Computed values

formula  system  theory  remark  molecular ΔE_ads (negative for binding) [eV]
a-HfO₂ with an OH site density of 6.7 sites/nm²  (cyclopentadienyl)tris(dimethylamido)zirconium adsorbed on a full inhibitor layer of aniline (bound by aniline + OH* → C6H6N* + H2O; 4.2 per nm²), slab cell with a surface area of 1.19 nm²  HSE06-D3(BJ)//r2SCAN+rVV10  not checked against measurements; one patch of a glass that a learned potential made  -0.80
W(110), with half a layer of O in threefold hollows (2×1)  HfCl4 adsorbed on a full inhibitor layer of aniline (bound by aniline → C6H6N* + ½ H2; 3.5 per nm²), 1.70 nm² cell  optB88-vdW//r2SCAN+rVV10  not checked against measurements  -0.49
bare TiN(100) surface  dicarbonyl(methylcyclopentadienyl)(nitrosyl)molybdenum adsorbed on a full inhibitor layer of butanethiol (bound by BuSH → C4H9S* + ½ H2; 5.6 per nm²), slab cell with a surface area of 1.78 nm²  r2SCAN+rVV10  not checked against measurements; the reference layer relaxed to a lower form  -0.43
clean CoSi₂(111) surface with Si-Co-Si trilayer termination  MoCl5 adsorbed on a full inhibitor layer of butanethiol (bound by BuSH → C4H9S* + H*; 3.6 per nm²), less one molecule per cell,, slab cell with a surface area of 1.10 nm²  optB88-vdW//r2SCAN+rVV10  not checked against measurements  -2.16
alpha-cristobalite SiO₂(101) with 4.9 surface hydroxyls per nm² present as single silanols  bis(ethylbenzene)molybdenum adsorbed, slab cell with a surface area of 1.63 nm²  rev-vdW-DF2//r2SCAN+rVV10  not checked against measurements  -0.87
Cu(111) (clean surface)  RuO4 adsorbed on a full inhibitor layer of butyltrihydroxysilane (bound by Si(nBu)(OH)3 → SiC4H11O3* + ½ H2; 5.4 per nm²), less one molecule per cell,, slab cell with a surface area of 1.48 nm²  optB88-vdW//r2SCAN+rVV10  not checked against measurements; includes a rearrangement of the surface; it binds more strongly between the inhibitors; the reference layer relaxed to a lower form  -0.88
Ru(0001) (clean surface)  H2O adsorbed on a full inhibitor layer of trimethylamine (bound by NMe3 → C3H8N* + ½ H2; 3.2 per nm²), slab cell with a surface area of 1.57 nm²  r2SCAN+rVV10  this method missed its lab check on layers' densities and losses; includes a rearrangement of the surface  -0.60
Pt(111) (clean surface)  bis(acetylacetonato)dicarbonylruthenium adsorbed, slab cell with a surface area of 1.67 nm²  rev-vdW-DF2//r2SCAN+rVV10  this method missed its lab check on desorption; its electronic state is in doubt; the adsorbed molecule has a nearly broken bond  -2.31
amorphous WO3 with 4.1 OH per nm² (a model of tungsten's native oxide), carrying the product of O-H* + RuCpEt(CO)2 → O-Ru(C5H5)(CO)2* + C2H6  H2 adsorbed, slab cell with a surface area of 1.46 nm²  r2SCAN+rVV10  not checked against measurements; one patch of a glass that a learned potential made; the precursor's own reaction is doubtful  -0.10
amorphous MoO3 with 4.1 OH per nm² (a model of molybdenum's native oxide), carrying the product of O-H* + Ru(tmm)(CO)3 → O-Ru(CO)3(tmm·H)*  H2 adsorbed, slab cell with a surface area of 1.46 nm²  r2SCAN+rVV10  not checked against measurements; one patch of a glass that a learned potential made  -0.24
amorphous Si₃N₄ bearing 4.3 fluorine atoms and 4.3 NH groups per square nanometer  tricarbonyl(2,3-dimethylbutadiene)ruthenium adsorbed, slab cell with a surface area of 1.16 nm²  HSE06-D3(BJ)//r2SCAN+rVV10  not checked against measurements; one patch of a glass that a learned potential made; the slab has a lower form  -0.90
Co(0001) (clean surface)  tricarbonyl(trimethylenemethane)ruthenium adsorbed on a full inhibitor layer of butylphosphonic acid (bound by BuPO3H2 → PC4H10O3* + ½ H2; 5.4 per nm²), less one molecule per cell,, slab cell with a surface area of 1.47 nm²  rev-vdW-DF2//r2SCAN+rVV10  not checked against measurements  -0.59
amorphous Al2O3 with 7.2 OH per nm²  MoO2Cl2 adsorbed on a full inhibitor layer of octylphosphonic acid (bound by OctPO3H2 → OctPO3H2*; 4.5 per nm²), 1.11 nm² cell  ωB97M-V//r2SCAN+rVV10  not checked against measurements; one patch of a glass that a learned potential made; the reference layer relaxed to a lower form; the slab has a lower form  -0.45
Cu₂O(100) with 5.6 bridging OH per 100 Å² (model for the native oxide on copper)  HfCl4 adsorbed on a full inhibitor layer of acetylacetone (enol) (bound by Hacac + OH* → C5H7O2* + H2O; 2.8 per nm²), less one molecule per cell,, slab cell with a surface area of 1.43 nm²  r2SCAN+rVV10  not checked against measurements  -1.96
amorphous TiO2 with 4.1 OH per nm², carrying the product of O-H* + Ru(chd)(CO)3 → O-Ru(CO)3(chd·H)*  H2 adsorbed, slab cell with a surface area of 1.46 nm²  optB88-vdW//r2SCAN+rVV10  not checked against measurements; one patch of a glass that a learned potential made  -0.13
hydroxylated rutile SnO2(110), with 4.7 terminal OH and 4.7 bridging OH per nm²  tetrakis(dimethylamido)hafnium adsorbed on a full inhibitor layer of (dimethylamino)trimethylsilane (bound by SiMe3(NMe2) + H* → SiC3H9* + C2H7N; 2.3 per nm²), 1.29 nm² cell  optB88-vdW//r2SCAN+rVV10  not checked against measurements; sensitive to the slab's thickness  -0.84